First-principles data

With HSE06+D3(BJ), we obtain for a 2D slab of tetragonal V3Te2 (space group I4/mmm, #139) (2 ML) a calculated band gap of 0.0 eV. Calculations on the (11-20) surface of Hf2GeN (space group P63/mmc) (8.0 Å film) with BEEF-vdW yield a calculated band gap of 0.0 eV. With DFT (r2SCAN), we obtain for the monoclinic Pt3Pd7 (100) surface (space group C2/m, #12) (t_film = 13.7 Å) a calculated band gap of 0.0 eV. With HSE12s, we obtain for the monoclinic Ti5FeN6 (010) surface (space group C2/m, #12) (t_film = 13.4 Å) (remark: not the ground state) a calculated band gap of 0.0 eV. Calculations on the (010) surface of Ga3Al2N2Sb3 (space group Cm) (3.8 Å film) with hybrid DFT (HSE06) yield a calculated band gap of 2.2 eV. Calculations on monoclinic PbGe2Br6 (space group C2/m, #12) with DFT (LDA) yield a calculated band gap of 2.0 eV. With DFT (r2SCAN), we obtain for hexagonal UPt2Sn (space group P63/mmc, #194) a calculated band gap of 0.0 eV. Measurements on it find a band gap of 0 eV (ZrPt2Al type, a metal, no gap). Calculations on the orthorhombic NbPtSi (010) surface (space group Pnma, #62) (t_film = 5.7 Å) with hybrid DFT (HSE06) yield a calculated band gap of 0.0 eV. Calculations on the rhombohedral CdHg3S2Te2 (11-20) surface (space group R3m, #160) (t_film = 8.7 Å) with hybrid DFT (HSE06) yield a calculated band gap of 1.6 eV. Calculations on a slab model of the (110) surface of VIrCuGa (approximately 10 Å thick, with Mn on the outermost Cu sites) with DFT-PBEsol (remark: doubtful) yield a calculated band gap of 0.0 eV. With BEEF-vdW, we obtain for the orthorhombic lead dioxide (001) surface (space group Pnma, #62) (t_film = 5.6 Å) (remark: doubtful: the gap is so narrow that the bands may be crossed or inverted) a calculated band gap of 0.1 eV. Experimentally, bulk PbO2 (β, P42/mnm) has an optical gap of 1.7 eV. With hybrid DFT (HSE06), we obtain for the tetragonal Ir3Ge (101) surface (space group I4/mcm, #140) (t_film = 6.6 Å) a calculated band gap of 0.0 eV. Calculations on a (11-20) film of HfTiNi2 (about 8 Å thick (on the ordered crystal's own axes), with Pt for the outermost Ni) with hybrid DFT (HSE06) yield a calculated band gap of 0.0 eV. Calculations on the monoclinic Ca2Ni3O8 (110) surface (space group C2/m, #12) (t_film = 15.0 Å) with DFT (LDA) yield a calculated band gap of 0.2 eV. Calculations on cubic Ni3Pb (space group Pm-3m, #221) with HSE12 yield a calculated band gap of 0.0 eV. Calculations on the tetragonal RhPt3 (100) surface (space group I4/mmm, #139) (t_film = 7.8 Å) with hybrid DFT (HSE06) yield a calculated band gap of 0.0 eV.